WC-type niobium nitride, +2% equibiaxial strain in (11-20) by revPBE => electronic density of states near the Fermi level (within about 0.2 eV) 0.096 states/eV per atom, total energy per atom referenced to zero strain 17.86 meV/atom, avg. in-plane stress (+ = tension) 12.91 GPa